Simulation summary

| Crystal | Symmetry | Case | Theory | Remark | Result |
|---|---|---|---|---|---|
| amorphous SiO2 of low density | - | one H2 molecule, at one cell's bottleneck, in a ring of 8 Si and 8 O atoms, centred 2.79 Å from the nearest atom of the undisturbed glass, closest contact H to O 2.58 Å | rev-vdW-DF2 on r²SCAN+rVV10 geometries | not checked against measurements; the glass is a bond-switching model | permeation activation energy E_P (maximum along the most favorable pathway through the glass, measured from the free gas) -0.03 eV; percolation barrier for diffusion through the glass, measured from the deepest site 0.09 eV |
| O(2×1)/Mo(110) with threefold-hollow adsorption at θ_O = 0.5 | - | C atom (bonded to O and 2 C, and to Mo of the surface) of intact adsorbed hexafluoroacetylacetone (enol), surface concentration Γ = 0.89 nm⁻² | r²SCAN on r²SCAN+rVV10 geometries | at best metastable, as a reacted form is lower | Bader charge on C in the ground state 0.28 e; Bader atomic charge q(C) in the core-hole final state, hole charge counted -0.53 e; ΔN_Bader of the adsorbate (core-hole state minus ground state, overestimates charge transfer) 0.62 |
| elemental silicon | - | C-Ge pair (C_i–Ge_Si), charge -1, spin 1/2, about Cs symmetry, nucleus: Si with 4 Si at 2.37 to 2.44 Å, 3.37 Å from the atom with the most spin | DD-PBE0 on HSE06 geometries | - | Voronoi spin population of the atom 0.037 electrons |
| gas-phase reaction MoOCl4 + B(OH)(OSiH3)2 → MoO(OB(OSiH3)2)Cl3 + HCl | - | second reactant: a molecular model of boron's hydroxyl; surface modeled: silica | transition-state theory with Eckart tunneling on PBE0-D3(BJ)//ωB97X-D3(BJ) | not checked against measurements | log10 k at 100 °C (high-pressure limit, k in cm³ molecule⁻¹ s⁻¹) -18.7; log10 k at 200 °C (high-pressure limit, k in cm³ molecule⁻¹ s⁻¹) -18.1; log10 k at 300 °C (high-pressure limit, k in cm³ molecule⁻¹ s⁻¹) -17.6; log10 k at 400 °C (high-pressure limit, k in cm³ molecule⁻¹ s⁻¹) -17.3 |
| the gas-phase oxidative addition PtCl2(CO) + H2 → PtH2Cl2(CO) | - | - | r²SCAN-D4//ωB97X-D3(BJ) | the same calculation in ωB97M-V missed its lab check on activation energies | singlet TS enthalpy at 298 K with respect to the isolated reactants (step 2 of 2) 1.4 kJ/mol |
| cubic boron nitride | - | nitrogen–boron divacancy (v_N–v_B), charge +1, spin 1/2, about Cs symmetry, nucleus: B with 4 N at 1.47 to 1.60 Å, 3.06 Å from the atom with the most spin, mean of 2 alike | HSE | in a test radical the isotropic part was over 25% off the all-electron value | ¹¹B isotropic HFCC -3.80 MHz; axial part b of the boron-11 hyperfine tensor (where A∥ = a + 2b) 0.75 MHz |
| amorphous In-Ga-Zn-O (In:Ga:Zn = 1:3:2) | - | O atom (bonded to 2 Ga and 1 Zn; 3.60 Å from the defect) at interstitial H (charge -1; as a hydroxyl; nearest metals Ga at 2.4 Å, Ga at 2.5 Å, Ga at 2.5 Å, Ga at 2.7 Å and In at 3.3 Å) | LAK on r²SCAN geometries | such values missed their lab check; a learned potential made the glass; it may ionize in a larger cell; metals trap two of the electrons, and in HSE06 such forms are almost never as stable as charge +1 | oxygen-17 quadrupolar coupling C_Q 4.54 MHz |
| GaN | P63mc | wurtzite structure, in shear on (10-10) along [-12-10], other stresses relaxed | GGA-PBEsol | the same calculation in r2SCAN missed its lab check | ideal shear strength (first maximum of the true stress) 19.2 GPa |